Calculated properties

| Compound | Symmetry | Case | Method | Result |
|---|---|---|---|---|
| Fe10AlB3 | Fm-3m | (1 1 1) facet | RPBE | adsorption energy of O by RPBE -0.74 eV |
| TiGa2 | I41/amd | (1 1 6) facet | RPBE | adsorption energy of O by RPBE -1.43 eV; adsorption energy of CO by RPBE -1.38 eV; adsorption energy of O less that of CO by RPBE -0.05 eV |